First-principles data

1. AlAg2NaCl6 [R3], (10-10) in-plane biaxial strain of +0.8%: DFT-PBEsol mean electron effective mass 0.33 m_e
2. K2TaBr6 [Fm-3m], -0.75% biaxial strain in the (001) plane: DFT-r2SCAN density 4.298 g/cm³, mean distance to the nearest neighbour 2.807 Å, shortest distance from Ta to its first shell of neighbours 2.556 Å, longest distance from Ta to its first shell of neighbours 2.565 Å, strain normal to the (001) plane 0.838 %